When La2ScLuO6 in Pm (on the lattice of La2YLuO6) is calculated with r2SCANh, the computed smallest direct gap is 5.295 eV.
When InGa₂Al₃P₆ in No. 157 is calculated with HSE06@PBE, the computed smallest direct gap is 2.427 eV.